First-principles data

formula; symmetry; case; method; upper cut-off frequency enclosing 50% of the integrated spectral thermal conductivity κ(ω) [cm⁻¹]; upper cut-off frequency enclosing 90% of the integrated spectral thermal conductivity κ(ω) [cm⁻¹]
Bi2CaO6; P-31m; evaluated at temperature T = 300 K; r2SCAN; 64; 183
Ag2CdGeS4; Pmn21; at 300 K; r2SCAN; 23; 83
LuO6V2; P-1; evaluated at temperature T = 600 K; r2SCAN+U; 56; 383
zinc-blende SZn; -; evaluated at temperature T = 600 K; r2SCAN; 56; 108
FO3Tc; P2_1/c; evaluated at temperature T = 300 K; r2SCAN+rVV10; 43; 216
cubic perovskite CsF3Mg; -; evaluated at temperature T = 300 K; r2SCAN; 67; 261
RbK3Au2As2; Pm; at 300 K; r2SCAN+rVV10; 26; 94
CoMn3O8; P6_3mc; evaluated at temperature T = 600 K; r2SCAN+U; 91; 216